When a surface Zr atom (bonded to 6 O, and to F of the adsorbate; 1.5 Å below the adsorbate-free surface's top heavy atom) beside intact adsorbed ClF3 on hydroxylated (-111) surface of monoclinic ZrO2 with 4.5 bridging OH groups per nm² (0.75 nm⁻² coverage) is calculated with r²SCAN ΔSCF on r²SCAN+rVV10 geometries (remark: its lab check passed, but had no case like this; at best metastable, as a reacted form is lower; less sure for a transition metal in a compound), the core-level Zr 3d5/2 binding-energy shift (relative to the substrate's own line) is -0.05 eV, the initial-state part of the Zr 3d5/2 shift (relative to the substrate's own line) is -0.20 eV and the final-state (screening) part of the Zr 3d5/2 shift (relative to the substrate's own line) is 0.15 eV.